Relaxed structures from a DFT study of interstitial H near the interface of Al2O3 on cation-terminated In0.5Ga0.5As(001)

They can include metastable forms and reference structures, such as a clean host or a free molecule. Learned potentials proposed many of the starting structures, and made any amorphous part.

A periodic cell (Al58As48Ga28H3In28O98, charge +1), relaxed in r2SCAN:
263
Lattice="11.849 0 0 0 11.7451 0 0.4268 0.5867 31.418" pbc="T T T"
In 6.518 5.657 0.013
In 0.48 0.123 0.07
Ga 9.09 3.155 0.101
Ga 2.676 3.324 0.248
O 7.891 10.613 0.152
In 11.436 6.617 0.282
In 6.141 0.071 0.484
Ga 2.913 9.166 0.85
Ga 8.985 9.286 0.868
As 4.407 4.738 1.52
As 7.672 1.816 1.669
As 10.274 4.711 1.663
As 1.713 1.665 1.83
As 1.568 7.46 1.831
As 7.551 7.466 1.752
As 10.576 10.778 1.894
As 4.435 10.612 2.01
In 0.07 3.209 3.117
In 5.95 3.267 3.085
Ga 9.049 0.361 3.23
Ga 3.13 6.072 3.191
Ga 8.905 6.065 3.247
In 6.018 8.952 3.289
In 0.11 9.107 3.322
Ga 3.031 0.333 3.402
As 1.726 4.609 4.629
As 7.673 10.518 4.622
As 4.499 1.777 4.719
As 10.348 1.821 4.721
As 7.557 4.612 4.705
As 4.371 7.565 4.74
As 10.333 7.551 4.676
As 1.722 10.523 4.807
In 6.076 0.218 6.128
In 0.136 6.096 6.107
Ga 8.994 9.048 6.128
In 11.923 0.286 6.17
Ga 3.075 3.188 6.155
Ga 8.961 3.202 6.19
In 6.014 6.113 6.182
Ga 3.067 9.045 6.235
As 1.718 1.72 7.633
As 7.64 1.684 7.647
As 4.427 4.631 7.646
As 10.379 4.65 7.617
As 1.698 7.546 7.648
As 7.635 7.596 7.626
As 4.476 10.515 7.638
As 10.346 10.508 7.615
Ga 3.085 0.227 9.071
Ga 9.003 0.212 9.105
In 6.031 3.154 9.096
In 11.957 3.17 9.106
Ga 3.072 6.081 9.102
Ga 9.024 6.12 9.063
In 6.049 9.046 9.126
In 11.93 9.024 9.076
As 7.672 4.637 10.522
As 1.7 10.49 10.515
As 4.449 1.668 10.565
As 10.386 1.663 10.578
As 1.706 4.636 10.59
As 4.458 7.524 10.565
As 10.379 7.54 10.587
As 7.659 10.494 10.608
Ga 3.042 8.994 11.944
Ga 3.07 3.128 11.997
Ga 9.023 3.172 11.99
In 6.109 6.088 12.027
Ga 9.013 8.988 12.046
In 11.98 11.919 12.044
In 6.081 0.255 12.057
In 11.988 6.102 12.091
As 4.505 4.559 13.429
As 4.414 10.439 13.367
As 1.722 1.672 13.498
As 7.678 1.77 13.509
As 10.395 4.582 13.524
As 10.386 10.425 13.522
As 7.686 7.524 13.571
As 1.731 7.608 13.558
Ga 3.176 6.049 14.824
Ga 3.127 11.895 14.839
In 5.977 9.033 14.877
Ga 9.019 11.958 14.882
In 11.929 3.065 15.012
In 6.022 3.152 15.036
Ga 9.054 6.003 15.03
In 11.915 8.983 15.107
As 1.919 4.504 16.268
As 7.457 10.674 16.259
As 4.593 1.385 16.362
As 4.559 7.408 16.395
As 1.726 10.591 16.433
As 10.379 1.521 16.502
As 7.694 4.542 16.548
As 10.419 7.388 16.633
Ga 2.936 8.791 17.527
Ga 8.825 9.127 17.491
Ga 3.135 2.802 17.617
In 0.561 5.91 17.904
In 6.596 6.498 17.879
Ga 8.936 2.845 18.002
In 0.424 0.485 18.051
O 1.459 7.858 18.222
In 6.238 0.353 18.292
O 1.611 2.162 18.563
O 7.587 8.191 18.588
H 4.855 9.281 18.814
O 4.343 3.316 18.943
O 8.893 10.366 18.935
O 7.884 1.571 18.95
H 9.756 3.713 18.994
O 3.942 9.537 19.026
O 3.389 6.04 19.472
O 4.388 0.667 19.596
O 0.676 4.719 19.693
Al 0.824 8.344 19.746
Al 4.584 4.843 19.757
O 6.086 5.82 19.806
O 11.286 9.348 19.895
O 6.159 10.459 19.888
Al 1.148 3.03 20.029
Al 7.619 9.385 19.977
O 11.696 11.793 19.996
Al 10.173 10.785 20.094
Al 4.395 10.811 20.312
Al 4.385 2.243 20.56
O 11.739 7.092 20.617
Al 8.007 1.544 20.771
O 11.479 2.576 20.811
O 2.217 8.369 20.826
O 6.269 2.249 20.919
Al 3.095 6.852 20.944
O 9.571 0.547 21.104
O 2.588 2.966 21.056
Al 0.423 5.559 21.221
O 9.216 9.552 21.233
O 7.102 8.202 21.293
O 4.738 4.057 21.365
Al 6.155 6.714 21.369
Al 10.793 8.449 21.435
O 8.561 3.158 21.516
Al 11.439 0.914 21.647
O 3.272 10.597 21.765
Al 10.292 3.34 21.943
Al 6.691 3.743 21.929
O 2.095 5.692 21.918
O 4.509 6.956 21.968
O 7.362 12.026 21.988
O 4.307 1.176 22.158
O 10.911 4.99 22.211
O 1.262 0.934 22.395
Al 3.061 4.122 22.402
O 6.893 5.483 22.405
Al 2.12 9.276 22.374
O 9.791 7.495 22.542
O 12.117 9.125 22.487
Al 8.328 8.586 22.584
Al 5.979 1.155 22.654
Al 8.952 11.579 22.85
Al 2.874 12.074 22.836
O 10.828 11.447 22.976
O 11.021 2.335 23.222
O 6.5 2.759 23.388
Al 10.243 6.096 23.516
O 1.599 3.789 23.584
O 2.823 8.117 23.556
O 4.141 4.78 23.684
O 8.556 10.013 23.683
Al 1.08 2.088 23.792
Al 3.788 6.593 23.798
Al 11.813 10.294 23.814
O 8.841 1.245 23.98
O 7.569 7.741 23.953
O 1.816 10.386 23.981
Al 7.2 6.044 24.099
O 8.916 5.244 24.263
O 6.167 0.521 24.408
O 2.816 1.304 24.355
O 11.746 6.407 24.419
Al 7.324 1.842 24.636
Al 1.176 5.149 24.719
O 5.283 6.856 24.695
Al 10.322 1.742 24.922
Al 2.412 9.013 25.031
O 12.102 1.477 25.221
Al 5.021 4.63 25.227
O 2.622 5.995 25.225
Al 8.2 9 25.152
O 11.036 9.621 25.231
O 6.774 4.806 25.277
O 6.376 9.606 25.41
O 9.51 7.625 25.569
Al 8.534 4.192 25.726
Al 11.416 7.822 25.706
O 10.253 3.417 25.773
Al 3.697 1.47 25.895
Al 5.422 8.201 25.87
Al 6.083 11.273 25.883
O 4.629 3.027 25.963
O 7.841 2.573 26.096
O 3.741 8.793 26.143
O 1.261 8.371 26.17
O 9.761 0.548 26.282
O 1.047 4.337 26.297
O 4.571 11.821 26.564
O 8.615 9.756 26.727
Al 10.307 10.56 26.719
Al 0.745 1.091 26.844
O 4.53 5.379 26.874
Al 2.628 5.139 27.015
O 11.168 6.598 27.046
O 2.4 1.519 27.13
Al 11.429 3.715 27.098
Al 9.403 6.689 27.064
O 6.601 7.501 27.051
O 12.106 11.215 27.063
O 6.954 12.101 27.222
O 8.74 5.083 27.266
Al 8.471 1.316 27.39
Al 2.621 8.144 27.553
Al 4.865 3.691 27.735
O 11.55 2.11 27.862
O 1.937 6.504 27.956
Al 5.617 6.36 28.092
Al 7.649 8.87 28.055
O 3.112 3.844 28.204
O 10.845 9.479 28.213
O 4.192 7.606 28.343
O 6.075 9.735 28.442
Al 5.43 12.142 28.384
O 4.923 2.125 28.476
O 8.811 2.702 28.548
O 6.276 4.645 28.453
Al 12.135 6.246 28.45
O 8.882 7.499 28.473
Al 12.234 10.446 28.619
Al 8.018 4.251 28.728
O 11.778 4.534 28.691
O 1.985 9.562 28.656
Al 3.09 1.986 28.769
O 9.252 12.081 28.829
Al 10.58 1.44 29.237
O 3.725 11.935 29.167
Al 5.199 8.584 29.413
Al 10.012 8.506 29.472
O 8.457 9.533 29.534
O 6.184 7.129 29.723
O 11.457 7.218 29.682
O 11.769 11.801 29.717
Al 3.037 10.494 29.759
Al 8.096 11.19 29.812
O 1.721 2.159 29.916
O 6.536 12.052 29.85
Al 0.648 3.568 30.034
O 8.321 4.774 30.441
O 10.899 2.709 30.568
O 4.18 9.384 30.571
H 4.126 3.265 30.678
O 1.505 4.675 31.083
O 10.468 8.826 31.193
O 2.135 10.774 31.24

A periodic cell (Al58As48Ga28H3In28O98, charge +1), relaxed in HSE06:
263
Lattice="11.849 0 0 0 11.7451 0 0.4268 0.5867 31.418" pbc="T T T"
In 6.5 5.644 0.025
In 0.489 0.106 0.076
Ga 9.076 3.14 0.082
O 7.88 10.6 0.135
Ga 2.664 3.307 0.237
In 11.42 6.608 0.28
In 6.144 0.053 0.476
Ga 2.913 9.159 0.839
Ga 8.97 9.273 0.847
As 4.405 4.716 1.524
As 7.662 1.803 1.664
As 10.269 4.696 1.654
As 1.701 1.659 1.83
As 1.555 7.457 1.824
As 7.542 7.453 1.752
As 10.569 10.761 1.883
As 4.441 10.601 2.008
In 0.062 3.204 3.115
In 5.95 3.254 3.086
Ga 9.046 0.353 3.221
Ga 3.123 6.067 3.181
Ga 8.905 6.057 3.242
In 6.017 8.943 3.29
In 0.103 9.101 3.318
Ga 3.032 0.326 3.395
As 1.715 4.608 4.624
As 7.665 10.514 4.62
As 4.498 1.772 4.717
As 10.347 1.813 4.716
As 7.55 4.606 4.7
As 10.332 7.546 4.674
As 4.368 7.559 4.735
As 1.713 10.52 4.797
In 6.073 0.216 6.124
Ga 3.069 3.188 6.15
In 0.131 6.095 6.105
Ga 8.991 9.045 6.126
In 11.92 0.282 6.163
Ga 8.957 3.198 6.184
In 6.009 6.108 6.174
Ga 3.061 9.044 6.227
As 1.708 1.72 7.627
As 7.63 1.685 7.643
As 4.425 4.633 7.642
As 10.376 4.65 7.612
As 1.688 7.549 7.644
As 7.622 7.594 7.618
As 4.472 10.516 7.63
As 10.348 10.508 7.613
Ga 3.081 0.232 9.066
Ga 8.999 0.214 9.098
In 6.028 3.16 9.092
In 11.951 3.172 9.097
Ga 3.067 6.088 9.096
Ga 9.016 6.122 9.057
In 6.04 9.045 9.114
In 11.928 9.028 9.077
As 7.66 4.644 10.524
As 1.697 10.495 10.516
As 4.447 1.679 10.56
As 10.384 1.668 10.572
As 1.692 4.645 10.578
As 4.457 7.531 10.564
As 10.37 7.547 10.58
As 7.644 10.495 10.595
In 6.074 0.257 12.043
Ga 3.064 3.148 11.987
Ga 9.018 3.177 11.987
In 6.105 6.101 12.028
Ga 3.043 9.001 11.95
Ga 8.998 8.995 12.04
In 11.977 11.927 12.034
In 11.973 6.106 12.077
As 4.494 4.585 13.427
As 4.426 10.448 13.375
As 1.709 1.692 13.481
As 7.669 1.766 13.497
As 10.39 4.591 13.524
As 1.702 7.615 13.545
As 10.377 10.438 13.506
As 7.673 7.538 13.581
Ga 3.158 6.082 14.824
Ga 3.109 11.91 14.816
In 6.001 9.075 14.906
Ga 9.03 11.977 14.881
In 11.928 3.08 15.006
In 6.016 3.159 15.002
Ga 9.041 6.007 15.035
In 11.882 8.985 15.085
As 4.586 1.405 16.337
As 1.927 4.499 16.262
As 7.507 10.694 16.295
As 4.514 7.472 16.383
As 1.667 10.627 16.381
As 10.39 1.543 16.505
As 7.667 4.534 16.533
As 10.427 7.377 16.644
Ga 2.905 8.884 17.514
Ga 8.816 9.078 17.526
Ga 3.146 2.806 17.64
In 6.479 6.454 17.82
In 0.599 5.911 17.901
Ga 8.916 2.843 17.999
In 0.415 0.49 18.075
O 1.472 7.858 18.239
In 6.208 0.395 18.259
O 7.434 8.169 18.459
O 1.617 2.163 18.576
O 7.887 1.544 18.943
O 4.352 3.365 18.945
H 9.721 3.729 18.994
O 8.806 10.2 19.096
O 3.465 9.727 19.157
O 3.396 6.061 19.517
O 4.371 0.759 19.555
O 0.694 4.729 19.703
Al 4.595 4.868 19.788
O 6.087 5.852 19.801
Al 0.805 8.313 19.755
H 3.058 9.133 19.841
Al 7.346 9.342 19.812
O 5.997 10.471 19.792
O 11.266 9.296 19.885
Al 1.169 3.038 20.039
O 11.681 11.746 20
Al 10.153 10.731 20.163
Al 4.308 10.906 20.25
Al 4.413 2.287 20.564
O 11.788 7.093 20.693
Al 8.031 1.534 20.768
O 11.503 2.566 20.805
O 2.243 8.362 20.846
O 6.297 2.26 20.907
Al 3.116 6.825 21.007
O 9.6 0.572 21.111
O 2.608 2.987 21.068
Al 0.445 5.543 21.244
O 7.181 8.246 21.236
O 4.76 4.061 21.38
Al 6.203 6.739 21.365
O 8.583 3.158 21.502
Al 10.847 8.475 21.508
O 9.452 9.696 21.503
Al 11.452 0.902 21.646
O 3.262 10.627 21.773
Al 10.31 3.323 21.935
Al 6.735 3.735 21.926
O 7.38 11.996 21.948
O 2.112 5.688 21.958
O 4.557 6.982 21.979
O 4.341 1.175 22.133
O 10.928 4.972 22.212
O 1.284 0.95 22.386
Al 3.077 4.12 22.429
O 6.929 5.486 22.382
Al 2.15 9.308 22.416
O 9.804 7.477 22.539
O 0.329 9.146 22.514
Al 6.013 1.136 22.632
Al 8.386 8.633 22.587
Al 8.997 11.512 22.814
Al 2.898 12.115 22.824
O 10.879 11.483 23.023
O 11.044 2.349 23.224
O 6.539 2.736 23.368
Al 10.256 6.081 23.507
O 1.613 3.791 23.595
O 2.85 8.121 23.564
O 4.158 4.795 23.693
O 8.519 10.027 23.748
Al 1.075 2.094 23.785
Al 3.801 6.597 23.827
Al 11.843 10.31 23.843
O 8.872 1.208 23.945
O 7.562 7.742 23.908
O 1.838 10.383 24.022
Al 7.246 6.036 24.081
O 2.834 1.326 24.343
O 8.936 5.232 24.259
O 6.193 0.503 24.388
O 11.748 6.402 24.421
Al 7.368 1.808 24.601
Al 1.181 5.15 24.723
O 5.28 6.851 24.736
Al 10.329 1.719 24.906
Al 2.413 8.999 25.049
O 12.112 1.476 25.217
Al 5.037 4.667 25.241
O 2.625 5.994 25.231
Al 8.172 8.984 25.163
O 11.043 9.608 25.233
O 6.791 4.812 25.26
O 6.36 9.593 25.438
O 9.491 7.614 25.568
Al 8.544 4.179 25.724
Al 11.407 7.816 25.708
O 10.259 3.403 25.773
Al 3.708 1.493 25.89
Al 5.411 8.194 25.911
Al 6.095 11.275 25.875
O 4.625 3.056 25.964
O 7.858 2.554 26.057
O 1.257 8.355 26.175
O 3.732 8.789 26.164
O 9.765 0.54 26.28
O 1.046 4.344 26.299
O 4.591 11.848 26.549
O 8.615 9.742 26.73
Al 10.301 10.55 26.712
Al 0.749 1.087 26.836
O 4.527 5.389 26.889
Al 2.626 5.139 27.018
O 11.157 6.601 27.047
O 2.404 1.517 27.118
Al 11.432 3.704 27.093
Al 9.392 6.687 27.066
O 6.603 7.495 27.073
O 12.106 11.214 27.058
O 6.962 12.099 27.222
O 8.731 5.082 27.26
Al 8.477 1.323 27.383
Al 2.617 8.138 27.562
Al 4.854 3.699 27.733
O 11.558 2.103 27.861
O 1.934 6.499 27.961
Al 5.613 6.36 28.11
Al 7.657 8.865 28.061
O 3.104 3.843 28.2
O 10.852 9.476 28.207
O 4.193 7.607 28.348
Al 12.129 6.239 28.444
Al 5.436 12.163 28.373
O 4.915 2.135 28.473
O 8.763 2.709 28.527
O 6.262 4.649 28.456
O 8.883 7.494 28.48
O 6.093 9.721 28.462
Al 0.392 10.44 28.605
Al 8 4.255 28.723
O 11.775 4.527 28.682
O 1.989 9.563 28.653
Al 3.087 1.984 28.759
O 9.258 12.097 28.834
O 3.734 11.934 29.146
Al 10.615 1.407 29.237
Al 5.204 8.578 29.418
Al 10.021 8.502 29.464
O 8.478 9.54 29.523
O 6.166 7.116 29.745
O 11.467 7.214 29.681
Al 3.047 10.498 29.747
O 11.787 11.784 29.717
Al 8.091 11.192 29.792
O 6.535 12.062 29.845
O 1.719 2.147 29.908
Al 0.643 3.554 30.022
O 8.3 4.767 30.443
O 10.889 2.698 30.55
O 4.178 9.383 30.564
H 4.127 3.252 30.671
O 1.496 4.652 31.076
O 10.458 8.803 31.191
O 2.154 10.782 31.23

A periodic cell (Al58As48Ga28H3In28O98, charge +1), relaxed in HSE06:
263
Lattice="11.849 0 0 0 11.7451 0 0.4268 0.5867 31.418" pbc="T T T"
In 6.511 5.641 0.026
In 0.507 0.092 0.081
Ga 9.087 3.132 0.081
O 7.888 10.586 0.133
Ga 2.675 3.31 0.244
In 11.419 6.609 0.279
In 6.152 0.044 0.468
Ga 2.933 9.15 0.841
Ga 8.979 9.266 0.855
As 4.401 4.734 1.524
As 7.655 1.807 1.657
As 10.264 4.702 1.655
As 1.694 1.671 1.833
As 1.55 7.467 1.826
As 7.535 7.462 1.756
As 10.567 10.771 1.883
As 4.44 10.615 2.007
In 0.058 3.22 3.121
In 5.942 3.265 3.081
Ga 9.038 0.368 3.219
Ga 3.112 6.083 3.187
Ga 8.898 6.07 3.244
In 6.013 8.961 3.294
In 0.1 9.115 3.321
Ga 3.025 0.344 3.394
As 1.694 4.638 4.633
As 7.647 10.545 4.624
As 4.48 1.801 4.718
As 10.326 1.841 4.715
As 7.53 4.631 4.696
As 4.348 7.591 4.734
As 10.313 7.575 4.674
As 1.696 10.552 4.795
In 6.052 0.251 6.13
In 0.107 6.132 6.114
Ga 8.973 9.08 6.128
In 11.903 0.317 6.161
Ga 3.051 3.223 6.154
Ga 8.935 3.233 6.183
In 5.988 6.14 6.168
Ga 3.041 9.085 6.228
As 7.597 1.736 7.645
As 1.677 1.765 7.628
As 4.396 4.681 7.643
As 10.336 4.697 7.617
As 1.655 7.607 7.645
As 7.588 7.638 7.614
As 4.435 10.568 7.636
As 10.321 10.556 7.611
Ga 3.045 0.29 9.08
Ga 8.97 0.27 9.093
In 6 3.217 9.098
In 11.92 3.224 9.093
Ga 3.033 6.147 9.09
Ga 8.971 6.173 9.064
In 6.002 9.09 9.107
In 11.903 9.093 9.086
As 7.602 4.717 10.548
As 1.648 10.575 10.541
As 10.339 1.739 10.568
As 4.401 1.758 10.567
As 1.649 4.716 10.565
As 4.41 7.595 10.564
As 10.331 7.609 10.57
As 7.599 10.556 10.572
In 6.037 0.325 12.021
Ga 3.019 3.244 11.991
Ga 8.978 3.25 11.991
Ga 2.997 9.066 11.956
Ga 8.949 9.062 12.013
In 11.93 0.286 12.058
In 6.021 6.161 12.061
In 11.927 6.169 12.07
As 4.383 10.534 13.358
As 1.643 1.841 13.492
As 7.614 1.843 13.484
As 4.391 4.68 13.491
As 10.357 4.66 13.534
As 1.656 7.668 13.541
As 10.296 10.526 13.48
As 7.627 7.611 13.563
Ga 3.065 0.298 14.755
Ga 8.979 0.33 14.879
Ga 3.019 6.135 14.937
In 5.974 9.167 14.877
In 5.957 3.226 14.99
Ga 8.98 6.068 15.016
In 11.819 9.06 15.011
In 11.929 3.254 15.098
As 1.59 10.735 16.229
As 4.501 1.51 16.335
As 7.432 10.807 16.292
As 4.489 7.585 16.364
As 10.363 1.625 16.488
As 7.632 4.568 16.524
As 1.713 4.768 16.535
As 10.323 7.523 16.592
Ga 2.893 9.072 17.39
Ga 8.738 9.18 17.486
Ga 3.063 2.937 17.624
In 6.436 6.503 17.753
In 0.403 0.54 18.014
Ga 8.874 2.849 18.004
In 0.266 6.329 18.231
O 1.569 7.978 18.188
In 6.097 0.427 18.267
O 7.396 8.197 18.392
O 1.638 2.143 18.601
O 7.854 1.527 18.931
O 4.335 3.359 18.962
H 9.637 3.757 19.019
O 2.859 10.024 19.084
O 8.78 10.199 19.117
H 2.45 5.379 19.529
O 4.368 0.722 19.603
O 3.299 5.896 19.636
Al 1.399 9.022 19.577
O 5.762 10.28 19.677
O 0.957 4.699 19.755
Al 4.688 4.794 19.846
O 6.007 5.94 19.765
Al 7.254 9.332 19.762
O 11.553 9.357 19.837
O 11.68 11.797 19.946
Al 1.215 2.974 20.09
Al 10.229 10.667 20.128
Al 4.08 10.807 20.139
O 11.743 6.934 20.419
Al 4.42 2.238 20.608
Al 8.045 1.489 20.75
O 11.514 2.563 20.81
O 6.315 2.231 20.911
O 2.282 8.321 20.942
O 9.614 0.521 21.113
O 2.658 2.947 21.117
Al 3.111 6.848 21.142
Al 0.47 5.528 21.241
O 7.239 8.236 21.19
Al 11.034 8.352 21.318
O 4.807 4.029 21.419
Al 6.254 6.748 21.368
O 9.629 9.548 21.388
O 8.606 3.11 21.512
Al 11.462 0.878 21.633
O 3.219 10.626 21.783
Al 6.786 3.684 21.948
O 7.391 11.943 21.921
Al 10.331 3.297 21.955
O 2.125 5.669 22.028
O 4.607 6.931 21.978
O 4.358 1.183 22.183
O 10.987 4.923 22.229
O 6.974 5.452 22.342
O 1.296 0.946 22.375
Al 3.097 4.08 22.482
O 9.939 7.404 22.458
Al 8.543 8.569 22.488
O 0.371 9.04 22.509
Al 2.179 9.271 22.464
Al 6.035 1.081 22.636
Al 9.03 11.507 22.802
Al 2.91 12.108 22.817
O 10.914 11.437 22.995
O 11.056 2.31 23.235
O 6.567 2.687 23.38
Al 10.302 6.052 23.499
O 1.644 3.747 23.628
O 2.91 8.088 23.601
O 4.19 4.764 23.727
O 8.603 9.973 23.654
Al 1.083 2.055 23.798
O 7.652 7.7 23.815
Al 11.83 10.214 23.801
O 8.894 1.168 23.95
Al 3.833 6.56 23.9
Al 7.291 6.01 24.049
O 1.823 10.324 24.042
O 8.974 5.187 24.233
O 2.834 1.275 24.36
O 11.782 6.362 24.438
O 6.23 12.196 24.387
Al 7.39 1.762 24.614
Al 1.205 5.115 24.741
O 5.344 6.849 24.724
Al 10.347 1.691 24.921
Al 8.219 8.95 25.087
Al 2.43 8.973 25.075
O 12.124 1.457 25.234
O 6.832 4.783 25.233
O 11.058 9.56 25.229
Al 5.09 4.588 25.253
O 2.646 5.964 25.256
O 6.405 9.554 25.393
O 9.512 7.565 25.541
Al 8.575 4.152 25.713
Al 11.433 7.775 25.707
O 10.284 3.377 25.78
Al 3.725 1.441 25.896
Al 5.442 8.179 25.907
Al 6.129 11.227 25.877
O 4.667 2.994 25.973
O 7.887 2.528 26.055
O 1.278 8.316 26.195
O 3.759 8.758 26.181
O 9.783 0.511 26.286
O 1.071 4.311 26.316
O 4.618 11.798 26.546
O 8.635 9.707 26.679
Al 10.322 10.515 26.697
Al 0.769 1.053 26.844
O 4.559 5.342 26.877
Al 2.649 5.106 27.031
O 2.425 1.482 27.126
Al 11.454 3.673 27.102
O 11.17 6.575 27.053
Al 9.406 6.664 27.055
O 6.615 7.47 27.073
O 12.127 11.18 27.056
O 8.742 5.061 27.25
O 6.988 12.068 27.217
Al 8.498 1.302 27.391
Al 2.633 8.099 27.577
Al 4.879 3.659 27.746
O 11.579 2.072 27.87
O 1.949 6.461 27.977
Al 7.667 8.85 28.023
Al 5.631 6.333 28.11
O 3.133 3.81 28.206
O 10.855 9.459 28.203
O 4.205 7.562 28.361
O 6.084 9.701 28.415
Al 5.45 12.115 28.368
O 4.937 2.094 28.481
O 8.772 2.694 28.527
O 6.278 4.624 28.463
Al 12.139 6.214 28.454
O 8.894 7.48 28.461
Al 0.404 10.409 28.606
Al 8.018 4.242 28.722
O 11.784 4.501 28.689
O 2 9.527 28.663
Al 3.107 1.95 28.766
O 9.275 12.085 28.845
O 3.744 11.9 29.141
Al 10.642 1.378 29.249
Al 5.22 8.559 29.405
Al 10.018 8.486 29.455
O 8.471 9.527 29.494
O 6.194 7.106 29.738
O 11.471 7.2 29.68
Al 3.057 10.469 29.749
O 11.808 11.756 29.72
Al 8.107 11.177 29.792
O 6.543 12.023 29.841
O 1.737 2.126 29.913
Al 0.657 3.532 30.029
O 8.318 4.762 30.439
O 10.905 2.677 30.557
O 4.2 9.363 30.562
H 4.142 3.247 30.688
O 1.507 4.643 31.071
O 10.45 8.795 31.182
O 2.17 10.767 31.231
